{"formula": "AgZn2InSe4", "sg": "I-42m", "xc": "PET-OMAD-S (machine-learned potential)", "stiffness matrix element C44 [GPa]": 29.27, "Poisson's ratio (Hill)": 0.335, "longitudinal wave speed c_L in a polycrystal [km/s]": 3.911, "transverse elastic wave velocity in the polycrystal [km/s]": 1.946, "Θ_D (elastic) [K]": 223.2}
{"formula": "Co6GeSi", "sg": "P4/mmm", "xc": "PET-OMat-S (machine-learned potential)", "stiffness matrix element C44 [GPa]": 106.5}
{"formula": "Ta2NbC3", "sg": "P3", "xc": "SevenNet-l3i5 (machine-learned potential)", "stiffness matrix element C44 [GPa]": 117.2, "Poisson's ratio (Hill)": 0.359, "longitudinal wave speed c_L in a polycrystal [km/s]": 5.591, "transverse elastic wave velocity in the polycrystal [km/s]": 2.623, "Θ_D (elastic) [K]": 382.9}
{"formula": "Sc2InGaO6", "sg": "P-3m1", "xc": "MACE-MPA-0+D3(BJ) (machine-learned potential)", "stiffness matrix element C44 [GPa]": 65.58}
{"formula": "CdCl2", "sg": "I-42d", "xc": "MACE-MPA-0 (machine-learned potential)", "remark": "doubtful: it relaxed to a cell whose proportions differ from the given one's by over 8%", "stiffness matrix element C44 [GPa]": 3.63, "Poisson's ratio (Hill)": 0.319, "longitudinal wave speed c_L in a polycrystal [km/s]": 1.659, "transverse elastic wave velocity in the polycrystal [km/s]": 0.856, "Θ_D (elastic) [K]": 86.39}
{"formula": "InGaPBi", "sg": "P3m1", "xc": "MACE-MPA-0 (machine-learned potential)", "stiffness matrix element C44 [GPa]": 14.78, "Poisson's ratio (Hill)": 0.378, "longitudinal wave speed c_L in a polycrystal [km/s]": 3.068, "transverse elastic wave velocity in the polycrystal [km/s]": 1.359, "Θ_D (elastic) [K]": 146.7}
{"formula": "BAlAsSb", "sg": "R3m", "xc": "PET-OMat-S (machine-learned potential)", "stiffness matrix element C44 [GPa]": 43.35}
{"formula": "Li4In2GaAs", "sg": "R-3m", "xc": "MACE-MPA-0 (machine-learned potential)", "stiffness matrix element C44 [GPa]": 9.37}
{"formula": "Ca2AuAlO4", "sg": "P4/mmm", "xc": "MACE-MPA-0 (machine-learned potential)", "stiffness matrix element C44 [GPa]": 26.29}
{"formula": "Mn2PtNi5", "sg": "P4/mmm", "xc": "PET-OMat-S (machine-learned potential)", "stiffness matrix element C44 [GPa]": 129.8, "Poisson's ratio (Hill)": 0.268, "longitudinal wave speed c_L in a polycrystal [km/s]": 5.269, "transverse elastic wave velocity in the polycrystal [km/s]": 2.965, "Θ_D (elastic) [K]": 429.8}
{"formula": "GaBAs2", "sg": "P-4m2", "xc": "PET-OMAD-S (machine-learned potential)", "stiffness matrix element C44 [GPa]": 68.95, "Poisson's ratio (Hill)": 0.244, "calculated Vickers hardness (empirical relation) [GPa]": 8.605, "longitudinal wave speed c_L in a polycrystal [km/s]": 5.600, "transverse elastic wave velocity in the polycrystal [km/s]": 3.257, "Θ_D (elastic) [K]": 412.0}
{"formula": "8H-SiC", "case": "initially P63mc", "xc": "EDIP (force field)", "stiffness matrix element C44 [GPa]": 142.2, "Poisson's ratio (Hill)": 0.225, "calculated Vickers hardness (empirical relation) [GPa]": 22.98, "longitudinal wave speed c_L in a polycrystal [km/s]": 11.56, "transverse elastic wave velocity in the polycrystal [km/s]": 6.887, "Θ_D (elastic) [K]": 1041, "lab value": "SiC (phase not stated): Knoop hardness = 2500 kgf/mm² (100 g load, average), longitudinal speed of sound = 11800 m/s (ceramic, 1.8% porosity), transverse speed of sound = 7485 m/s (ceramic), Debye temperature = 1200 K (298 K); SiC (α, P63mc): Poisson's ratio = 0.19 (ceramic)"}